Computed values

* FeCo<sub>3</sub>B<sub>2</sub> (No. 42): SCAN (remark: doubtful: it includes the strain energy of another functional's geometry) Fe<sub>2</sub>B–Co<sub>2</sub>B mixing energy (I4/mcm endmembers as reference) -22.22 meV/atom
* Ba2LaNbO6 (C2/m), -2% uniaxial strain along [100]: hybrid DFT (HSE06) (remark: without LO-TO splitting) ω<sub>max</sub>(Γ) 783 cm-1